Computed values

compound  space group  system  theory  remark  result
rhombohedral Al2AsSb  R-3m, no. 166  -  DFT-HSE06  -  DOS near E_F (about ±0.4 eV) 0.314 states/eV per atom
hexagonal MoZr2B6  P6/mmm, no. 191  V_Zr⁰ defect, 27-atom supercell, referenced to the pure elements  SCAN+rVV10  doubtful: it includes the strain energy of another functional's geometry  formation enthalpy 3.74 eV
tetragonal AlAg7  P4/mmm, no. 123  V_Ag⁰ defect (site 3 of 4), supercell of 32 atoms, under silver-rich conditions  DFT (LDA)  doubtful: it includes the strain energy of another functional's geometry  formation enthalpy 1.23 eV
AuGaTe3  P-1  (010) surface, 12.8 Å film  mBEEF  -  ionisation energy 4.89 eV